At the mBEEF level, cubic HfZr₃Co₄Pt₄In₄ (#215) (++−− spin pattern) shows a total magnetic moment per atom of 0.00 μB/atom.
At the PBEsol+SOC level, monoclinic Fe₃Mn (#10) shows a total magnetic moment per atom of 1.79 μB/atom.
According to rev-vdW-DF2, rhombohedral VWS₃Se (#160) has a total magnetic moment per atom of 0.13 μB/atom.
According to r²SCAN+D3(BJ), monoclinic HfZr₂VTe₈ (#10) has a total magnetic moment per atom of 0.12 μB/atom.